We ran MACE-MPA-0 (machine-learned potential) on Co2Ni7 (P-31m) and found that its formation energy is 0.00 eV per atom.
We ran DFT (r2SCAN) on Sr3Mg2Al4 (C2/m) (remark: doubtful: it includes the strain energy of another functional's geometry) and found that its formation energy is -0.16 eV per atom.
We ran MACE-MPA-0 (machine-learned potential) on yttrium pyrogermanate (Y2Ge2O7) (C2/m) and found that its formation energy is -2.77 eV per atom.
When Ag3Al2GaS6 (P31m) is calculated with optB86b-vdW, the formation energy is -0.72 eV per atom.